Task: estimate the PBEsol result for the La4CuZn(110) surface [P4/mmm, tetragonal] (5.2 Å film).
Answer: surface energy 0.9 J/m2

Task: estimate the LDA result for the (11-20) surface of Ba2NH [P-3m1] (3.9 Å film) (remark: doubtful: it includes the strain energy of another functional's geometry).
Answer: surface energy 0.5 J/m2

Task: estimate the PBEsol result for a (110) film of InGaBi2 (about 13 Å thick (on the ordered crystal's own axes)).
Answer: lattice constant a 4.374 Å, lattice constant b 11.69 Å, mean distance to the nearest neighbour 2.849 Å and height between the outermost atoms 10.86 Å

Task: estimate the r2SCAN+SOC result for GeSiC3 [Cm].
Answer: density of states within about 0.4 eV of the Fermi level 0.079 states/eV per atom

Task: estimate the rMS-RPBEl result for Ge_S in PtS (platinous sulfide) [P42/m, tetragonal] (1 in 16) (remark: doubtful: it includes the strain energy of another functional's geometry).
Answer: substitution energy 1.2 eV

Q: What does PBEsol give for the Ga3AlAs4(11-20) surface [P3m1, trigonal] (6.0 Å film)?
A: The electron affinity is 4.6 eV.

Task: estimate the r²SCAN result for the Pd3CuGa2(010) surface [Ibam, orthorhombic] (6.6 Å film).
Answer: density of states within about 0.2 eV of the Fermi level 0.314 states/eV per atom

Q: What does PBE0-1/3 give for Bi substituting for S in MgZn3S4 [P-43m] (1 in 16)?
A: The calculated gap between filled and empty levels is 2.340 eV, the net spin moment of the cell is 1 μB and the largest spin moment on one atom is 0.366 μB.

Q: What does HISS+SOC give for the Cd3S2Te(100) surface [Imm2, orthorhombic] (4.3 Å film)?
A: The electron affinity is 3.3 eV.

Q: What does r²SCAN give for La2Pd2Cu [Immm, orthorhombic]?
A: The energy of formation is -0.6 eV/atom.

Task: estimate the WC result for MoW3Rh8 [Cm, monoclinic].
Answer: density of states within about 0.4 eV of the Fermi level 0.744 states/eV per atom

Task: estimate the r²SCAN result for V_Ir⁰ (next to 9 Ir and 3 Rh) in Ir4Rh [R-3m, rhombohedral] (35-atom cell).
Answer: density of states within about 0.4 eV of the Fermi level 0.990 states/eV per atom